Computed values

Au12As [R-3] was studied in r²SCAN, where its formation energy per atom equals 0.07 eV/atom.

Mg23Cd7AuGaO32 [Cm] was studied in r2SCANh, where its formation energy per atom equals -2.38 eV/atom.

Within r²SCAN, tetragonal Y4ON3 [No. 123] is found to have a formation energy per atom of -2.29 eV/atom.

orthorhombic Cd2HfO4 [No. 55] was studied in HSE06, where its formation energy per atom equals -2.12 eV/atom.

monoclinic Ag2ZnSiS4 [No. 7] was studied in HSE06, where its formation energy per atom equals -0.62 eV/atom.

Within r²SCAN, orthorhombic La3RuPt2In3 [No. 62] is found to have a formation energy per atom of -0.88 eV/atom.

orthorhombic Sc4Ge7Cl [No. 63] was studied in r2SCAN+rVV10, where its formation energy per atom equals -0.81 eV/atom.

orthorhombic Zr30In4BCBi18 [No. 26] was studied in r²SCAN, where its formation energy per atom equals -0.49 eV/atom.

Within r2SCAN+U, triclinic Ca7Mn8SbTe8O48 [No. 1] is found to have a formation energy per atom of -1.97 eV/atom.

Within r²SCAN, hexagonal Fr2Si4O9 [No. 176] is found to have a formation energy per atom of -2.78 eV/atom.

monoclinic Zr18O4N17 [No. 12] was studied in r²SCAN, where its formation energy per atom equals -2.13 eV/atom.

orthorhombic K8Ba3PbIr4O16 [No. 42] was studied in r²SCAN, where its formation energy per atom equals -1.61 eV/atom.

MgCuSn2SiAs5 [P1] was studied in r²SCAN, where its formation energy per atom equals -0.22 eV/atom.

Within r²SCAN, monoclinic Ni3AuGe4 [No. 6] is found to have a formation energy per atom of -0.13 eV/atom.

triclinic Ba7Cu8ZnSi16O48 [No. 1] was studied in HSE06, where its formation energy per atom equals -2.52 eV/atom.

Within HSE06, BaSi4O9 [Ama2] is found to have a formation energy per atom of -2.98 eV/atom.